Crystal	Symmetry	Case	Functional	Remark	Result
h-boron nitride	P6₃/mmc	Mg-Si pair (Mg_B–Si_B), at the experimental lattice parameters, charge state 0	DFT-r2SCAN	such values missed their lab check	N 1s E_B(defective) − E_B(pristine) in the initial-state picture for an atom 3.5 Å from the defect centre 0.90 eV
wurtzite aluminum nitride	P6₃mc	Ge-Li pair (Ge_Al–Li_Al), charge state -1	DFT-r2SCAN	such values missed their lab check	N 1s E_B(defective) − E_B(pristine) in the initial-state picture for an atom 1.2 Å from the defect centre -0.56 eV; N 1s E_B(defective) − E_B(pristine) in the initial-state picture for an atom 2.1 Å from the defect centre 0.39 eV; initial-state N 1s BE shift vs. the perfect crystal (avg. of 2 atoms, 2.5 Å from defect center) -1.64 eV; initial-state N 1s BE shift vs. the perfect crystal (avg. of 2 atoms, 3.0 Å from defect center) 0.46 eV; N 1s E_B(defective) − E_B(pristine) in the initial-state picture for an atom 3.4 Å from the defect centre -1.57 eV